DFT results

When Al₈V₇O₂₄(BO₃)F [P1, triclinic] is calculated with HSE (remark: the magnetic order is undecided), the net magnetization is 0.16 μ_B/atom. We ran HSE on Ga8Al7SbAs16 [I-42m] and found that its net magnetization is 0.00 μ_B/atom. We ran r²SCAN+rVV10 on SrCd₂As₂ [P3̄m1, trigonal] and found that its net magnetization is 0.00 μ_B/atom. When PtMoN₂ [P6̄m2, hexagonal] is calculated with r²SCAN (remark: the magnetic order is undecided), the net magnetization is 0.10 μ_B/atom.